{"formula": "BiFe2O5", "sg": "Pbam", "xc": "r2SCAN+U", "net magnetic moment [μB/atom]": 0.00}
{"formula": "AgZnZr", "sg": "No. 194", "case": "(10-10) slab", "xc": "r2SCAN", "work function [eV]": 4.82}
{"formula": "N5ReTi4", "sg": "No. 87", "xc": "r2SCAN", "density [g/cm³]": 7.78, "energy above competing phases [meV/atom]": 163, "cohesive energy [eV/atom]": 6.46, "states at Fermi level [per eV per atom]": 0.46}
{"formula": "LaMoS12Ta3W2", "sg": "No. 2", "case": "(010) slab", "xc": "r2SCAN+rVV10", "semilocal electron affinity [eV]": 2.11, "semilocal ionisation energy [eV]": 2.95}